Computed values

Ru(0001) (clean surface), reaction RuCp2 → C10H9Ru* + H* (by C-H scission; RuCp2 = bis(cyclopentadienyl)ruthenium) at a full inhibitor layer of (dimethylamino)trimethylsilane (bound by SiMe3(NMe2) → SiC5H14N* + ½ H2; 1.9 per nm²), 1.57 nm² cell, gas at 10 Pa | transition-state theory on rev-vdW-DF2//r²SCAN+rVV10 (remark: not checked against measurements; an unconfirmed saddle; assumes that the H is carried off; the inhibitors move aside, over an unknown barrier; with estimated vibrations) | log10 of the net rate per site in s⁻¹, ignoring competing reactions (150 °C) 2.2 | log10 of the net rate per site in s⁻¹, ignoring competing reactions (250 °C) 1.7 | log10 of the net rate per site in s⁻¹, ignoring competing reactions (350 °C) 1.4